Compound & Space group & Case & Functional & Remark & Result \\
\hline
BaPb3Ca4Te8 & No. 139 & - & PET-OMat-S (machine-learned potential) & - & bulk modulus 36 GPa \\
LaPtBi & No. 186 & neutral Pt vacancy, 54 atoms per supercell & HSE06 & doubtful & density of states within about 0.4 eV of the Fermi level 0.273 states/eV per atom \\
Zr3AlN & Cmcm & (110) surface, 9.6 Å film & HSE06 & - & computed band gap 0.00 eV \\
Ba5Mg(110) slab & No. 12 & 8.3 Å thin film & PBEsol & - & work function 2.37 eV \\
Cu2SiS2Se(010) slab & No. 44 & 16.5 Å thin film & mBEEF & doubtful: it includes the strain energy of another functional's geometry & surface energy 0.23 J/m2 \\
Ru5Rh3Co4 & No. 156 & Ni-on-Co substitution (next to 6 Co, 3 Rh and 3 Ru), dopant: Ni, 6.25% & PBEsol & - & density of states within about 0.4 eV of the Fermi level 1.085 states/eV per atom; spin polarisation near the Fermi level -10.34 %; net spin moment of the cell 22.18 μB; largest spin moment on one atom 1.705 μB \\
Pb3Se2Te & P2/m & neutral Pb vacancy (site 4 of 4), 24-atom cell, from the pure elements & PBEsol & - & formation energy 2.11 eV \\
Mg8Pt2Ni & C2/m & (110) surface, 8.5 Å film & WC & doubtful: it includes the strain energy of another functional's geometry & surface energy 1.18 J/m2 \\